Simulation summary

compound & system & method & remark & result \\
\hline
OH-terminated amorphous HfO2 (6.7 OH nm⁻²) & reaction O-H* + HfCp(NMe2)3 → O-Hf(C5H5)(NMe2)2* + HNMe2 (HfCp(NMe2)3 = (cyclopentadienyl)tris(dimethylamido)hafnium) at a full inhibitor layer of hexanethiol (bound by HexSH + OH* → C6H13S* + H2O; 4.2 per nm²), A = 1.19 nm², P = 10 Pa & transition-state theory on r²SCAN+rVV10 & not checked against measurements; from a constrained structure, not a true saddle; one patch of a glass that a learned potential made; with estimated vibrations & base-10 logarithm of the Arrhenius A factor for reaction from the adsorbed precursor state in s⁻¹ at 250 °C 8.1; log10(k/s⁻¹) from the adsorbed state at 250 °C -40.6 \\
clean (110) surface of tungsten & reaction Mo(CO)6 → Mo(CO)5* + CO* at a full inhibitor layer of methanethiol (bound by MeSH → CH3S* + ½ H2; 8.1 per nm²), less one molecule per cell,, A = 1.48 nm², P = 10 Pa & transition-state theory on r²SCAN+rVV10 & not checked against measurements; from a constrained structure, not a true saddle; the reference layer relaxed to a lower form; with estimated vibrations & base-10 logarithm of the Arrhenius A factor for reaction from the adsorbed precursor state in s⁻¹ at 250 °C 10.0 \\
clean (100)-oriented TiN surface & reaction [C5H4N]* + MoF6 → F* + [C5H4N]MoF5* at a full inhibitor layer of pyridine (bound by pyridine → C5H4N* + ½ H2; 4.5 per nm²), less one molecule per cell,, A = 1.78 nm², P = 10 Pa & transition-state theory on r²SCAN+rVV10 & not checked against measurements; from a constrained structure, not a true saddle; its electronic state is in doubt; the adsorbed precursor is ionized, so this holds only at about one per cell; the constraint may raise the top; the top lies beyond the product, and no barrier on the way was located; with estimated vibrations & base-10 logarithm of the Arrhenius A factor for reaction from the adsorbed precursor state in s⁻¹ at 400 °C 11.8 \\
OH-terminated amorphous SiO2 (4.1 OH nm⁻²) & reaction O-H* + MoO2Cl2 → O-MoO2Cl* + HCl at a full inhibitor layer of butylphosphonic acid (bound by BuPO3H2 + OH* → PC4H10O3* + H2O; 3.4 per nm²), A = 1.45 nm², P = 10 Pa & transition-state theory on r²SCAN+rVV10 & not checked against measurements; an unconfirmed saddle; one patch of a glass that a learned potential made; the slab has a lower form; with estimated vibrations & base-10 logarithm of the Arrhenius A factor for reaction from the adsorbed precursor state in s⁻¹ at 400 °C 13.2; log10(k/s⁻¹) from the adsorbed state at 400 °C -2.6 \\
a-Si3N4 with 4.3 NH2/nm² and 4.3 NH/nm² & reaction RuCpEt(CO)2 → RuC9H10O2* (in which the surface's Si-N bond parts; RuCpEt(CO)2 = dicarbonyl(cyclopentadienyl)(ethyl)ruthenium) at a full inhibitor layer of acetylacetone (enol) (bound by Hacac + NH2* → C5H7O2* + NH3; 3.4 per nm²), less one molecule per cell,, A = 1.16 nm², P = 10 Pa & transition-state theory on r²SCAN+rVV10 & not checked against measurements; its edge-sharing tetrahedra may be unusually reactive; one patch of a glass that a learned potential made; the slab has a lower form; with estimated vibrations & base-10 logarithm of the Arrhenius A factor for reaction from the adsorbed precursor state in s⁻¹ at 250 °C 11.4; log10(k/s⁻¹) from the adsorbed state at 250 °C -9.3 \\
clean (0001) surface of ruthenium & reaction Hf(NMe2)4 → Hf(NMe2)3* + NMe2* (Hf(NMe2)4 = tetrakis(dimethylamido)hafnium) at a full inhibitor layer of hexanethiol (bound by HexSH → C6H13S* + ½ H2; 5.7 per nm²), A = 1.57 nm², P = 10 Pa & transition-state theory on r²SCAN+rVV10 & not checked against measurements; from a constrained structure, not a true saddle; the inhibitors move aside, over an unknown barrier; with estimated vibrations & base-10 logarithm of the Arrhenius A factor for reaction from the adsorbed precursor state in s⁻¹ at 250 °C 8.6; log10(k/s⁻¹) from the adsorbed state at 250 °C -69.0 \\
bare Cu(111) & reaction AlMe2(OiPr) → AlMe2* + OiPr* (AlMe2(OiPr) = isopropoxodimethylaluminium), 0.88 nm² cell, gas at 10 Pa & transition-state theory on r²SCAN+rVV10 & this method missed its lab check on sticking probabilities; with estimated vibrations & base-10 logarithm of the Arrhenius A factor for reaction from the adsorbed precursor state in s⁻¹ at 250 °C 12.6; log10(k/s⁻¹) from the adsorbed state at 250 °C 5.2 \\
clean (110) surface of molybdenum & reaction MoO2(acac)2 → C10H13MoO6* + H* (by C-H scission; MoO2(acac)2 = bis(acetylacetonato)dioxomolybdenum) at a full inhibitor layer of acetic acid (bound by AcOH → C2H3O* + O* + ½ H2; 3.9 per nm²), A = 1.54 nm², P = 10 Pa & transition-state theory on r²SCAN+rVV10 & not checked against measurements; with estimated vibrations & base-10 logarithm of the Arrhenius A factor for reaction from the adsorbed precursor state in s⁻¹ at 250 °C 13.1; log10(k/s⁻¹) from the adsorbed state at 250 °C -21.5 \\